Computed values

| Compound | Space group | Case | Method | Result |
|---|---|---|---|---|
| Cr2TiW2N5 | P3m1 | - | DFT-HSE06 | total magnetic moment per atom 0.33 Bohr magnetons per atom |
| In2Ga2AsSb3 | P3m1 | - | DFT-PBEsol | minimum optical phonon frequency ω_min at the Γ point (imaginary modes negative) 25.59 1/cm |
| Nb2CoIrNi8 | P-4m2 | -1.6% uniaxial deformation along [100] | optPBE-vdW | computed bandgap energy 0.00 eV |
| La2CoIn8 | P4/mmm | - | DFT-r2SCAN | density of states N(E) averaged over approximately EF ± 0.4 eV 0.448 states/eV per atom |